Simulation summary

r²SCAN+rVV10//rev-vdW-DF2 predicts that the reaction AlH2(N(CH3)3)* → AlH2* + N(CH3)3* on Ru(0001) (remark: this method puts whole depositions too far uphill) has a surface reaction energy ΔE, each adsorbate in its own cell of 0.61 eV.
r²SCAN+rVV10//rev-vdW-DF2 predicts that the reaction CNH2* → CNH* + H* on Mo(111) (remark: not checked against measurements) has a surface reaction energy ΔE, each adsorbate in its own cell of -0.50 eV.